rhombohedral Ru$_{4}$Pb$_{3}$Si [No. 146] by DFT-PBEsol -> theoretical energy gap between occupied and unoccupied states 0.000 eV
trigonal In$_{3}$PSb$_{2}$ [No. 156] by DFT-PBEsol -> enthalpy of formation -0.1 eV atom⁻¹
orthorhombic In$_{2}$GaAlAs$_{4}$ [No. 25] by PET-OMat-S (machine-learned potential) -> cell volume per atom 27 A^3/atom
ε-FeSi [P213], (001) surface, 4.4 Å film by MACE-MPA-0 (machine-learned potential) -> surface energy σ 2.1 J/m²
InGa4Sb5 [R3m] by SevenNet-l3i5 (machine-learned potential) -> enthalpy of formation -0.1 eV atom⁻¹
monoclinic BiSb$_{3}$SeTe$_{5}$ [No. 8], $\mathrm{Vac_{Sb}}^{0}$ (site 3 of 3), 30-atom cell, from the pure elements by PBE+D4 (remark: doubtful: it includes the strain energy of another functional's geometry) -> E$_{form}$ 1.9 eV
orthorhombic Hf$_{2}$TiVO$_{8}$ [No. 21] by PET-OMat-S (machine-learned potential) -> largest normal-mode wavenumber at the simulation cell's Brillouin-zone center 827.2 1/cm
rhombohedral PbSnSeTe [No. 160] by DFT-PBE -> unit-cell edge length a 4.463 angstrom, cell parameter along the c axis 21.94 angstrom
trigonal AlBNP [No. 156] by DFT-PBE -> cell volume per atom 12 A^3/atom
tetragonal HfZrTiGeO$_{8}$ [No. 82] by DFT (LDA) (remark: doubtful: the cell and its end members may not have kept one structure) -> energy relative to the composition-weighted average of HfZrTi$_{2}$O$_{8}$ and HfZrGe$_{2}$O$_{8}$ in their I$\bar{4}$ forms -10.04 meV per atom
Rh [Fm-3m], (111) surface, 6.6 Å film by rev-vdW-DF2 -> average DOS within approximately ±0.2 eV of the Fermi level 1.725 states/eV per atom
PtSTe [P-3m1], neutral Pt vacancy (next to 6 Te), 24-atom cell, from the pure elements by DFT-r2SCAN (remark: doubtful: it includes the strain energy of another functional's geometry) -> E$_{form}$ 1.6 eV
orthorhombic Sn$_{4}$Si$_{3}$GeO$_{16}$ [No. 25] by rigid-ion Morse (force field) -> cell volume per atom 10 A^3/atom
orthorhombic GaAlAsSb [No. 25] by DFT-PBE (remark: doubtful: the gap is so narrow that the bands may be crossed or inverted) -> theoretical band gap 0.1 eV
hexagonal Zn$_{2}$Sn$_{3}$O$_{8}$ [No. 186], $\mathrm{In_{Zn}}$ (6-fold site), 1 in 4 by PW91 (remark: doubtful: it includes the strain energy of another functional's geometry) -> substitution energy E$_{sub}$ 0.1 eV
orthorhombic BaCa$_{2}$As$_{2}$ [No. 36] by DFT-PBEsol (remark: doubtful) -> mean high-frequency relative permittivity 9.419
fcc Ni(001), 10.4 Å film by DFT-PBEsol -> theoretical band gap 0.0 eV; vs experiment: bulk Ni (Fm-3m): band gap 0 eV (a metal, no gap)
lithium niobite (LiNbO$_{2}$), $\mathrm{Ti_{Nb}}$, 25% Ti by DFT (LDA) (remark: doubtful: the moment doesn't fit the electron count, so bands are partly filled on this k-mesh) -> theoretical largest gap near E$_{F}$ 1.643 eV, theoretical energy gap between occupied and unoccupied states 0.000 eV
orthorhombic TiWAl [No. 42] by DFT-PBEsol -> average DOS within approximately ±0.2 eV of the Fermi level 0.809 states/eV per atom
2H-SnS$_{2}$, $\mathrm{Sb_{Sn}}$, 1 in 9 by PBE+D3(BJ) (remark: doubtful) -> net spin magnetic moment per cell 0.480 μ_B, largest atomic spin magnetic moment 0.065 μ_B
rhombohedral SnBiSbTe$_{4}$ [No. 160], isolated sheet, 1 layer by DFT-r2SCAN (remark: doubtful) -> ionisation energy 5.2 eV
monoclinic HfGeSn$_{4}$N$_{8}$ [No. 6] by DFT-r2SCAN -> cell volume per atom 16 A^3/atom
AlB3N2P2 [Cm], sheet, 1 layer by PBE+D3(BJ) -> cleaving energy 0.4 J/m²
trigonal BaAl$_{2}$Si$_{2}$O$_{8}$ [No. 147], $\mathrm{Sn_{Si}}$, 1 in 6 by DFT-PBE (remark: doubtful: it includes the strain energy of another functional's geometry) -> substitution energy E$_{sub}$ 5.3 eV
rhombohedral CdZnSn$_{2}$O$_{6}$ [No. 146] by DFT-PBE -> unit-cell edge length a 5.469 angstrom, cell parameter along the c axis 14.69 angstrom, crystal density 6.694 g/cc, mean nearest-neighbor separation 2.082 angstrom, average nearest-neighbor distance around Sn (CN = 6) 2.109 angstrom
trigonal Sn$_{3}$SeTe$_{2}$(11$\bar{2}$0) [No. 164], 8.9 Å film by DFT-PBE -> ionisation energy 4.6 eV
hexagonal MnIn$_{2}$TiO$_{6}$ [No. 187], $\mathrm{Pb_{In}}$, 1 in 6 by DFT (LDA) -> substitution energy E$_{sub}$ 0.5 eV
rhombohedral WSTe [No. 160], isolated sheet, 2 layers by PET-MAD-S 1.6+D3(BJ) (machine-learned potential) -> cleaving energy 0.5 J/m²
trigonal SnMoS$_{2}$Se$_{2}$ [No. 156], $\mathrm{Se_{Sn}}^{0}$ (next to 6 Se), 36-atom cell by r2SCAN+rVV10 -> average nearest-neighbor outward relaxation at the defect site 0.091 angstrom, largest host-atom relaxation distance 0.346 angstrom
orthorhombic Ta$_{2}$O$_{5}$(010) [No. 65], 13.0 Å film by BLYP -> ionisation energy 5.1 eV
trigonal HfZr$_{3}$SSe$_{7}$ [No. 156], $\mathrm{Hf_{Zr}}^{0}$ (site 1 of 3), 36-atom cell, from the pure elements by PBE+D3(BJ) -> E$_{form}$ 0.0 eV
trigonal CuFeSe$_{2}$ [No. 156] by DFT-PBE -> softest optical mode frequency at q = 0 (negative if unstable) 53.62 1/cm